Computed values

monoclinic HfO2 [P21/c], interstitial As, charge +3, no free-carrier scattering, averaged over directions by r2SCAN + T-matrix and Boltzmann transport (remark: this method missed its lab check on dopants that give free carriers; the defect's scattering is probably a little low; the host's anharmonic force constants fit less well than usual) -> threshold defect concentration (lowering the lattice thermal conductivity at 300 K by 10%) 2.5e+19 cm⁻³, threshold defect concentration (lowering the lattice thermal conductivity at 300 K by 50%) 4e+20 cm⁻³
ZnTe, H substitutional on Te (H(Te)), relaxed off-site H, interstitial–vacancy-like configuration, defect charge +1, excluding scattering by free electrons and holes by HSE06 (partly with r2SCAN force constants) + T-matrix and Boltzmann transport (remark: the same calculation in r2SCAN missed its lab check on dopants that give free carriers; the defect's scattering is probably a little low) -> threshold defect concentration (lowering the lattice thermal conductivity at 300 K by 10%) 4.2e+18 cm⁻³, threshold defect concentration (lowering the lattice thermal conductivity at 300 K by 50%) 5.5e+19 cm⁻³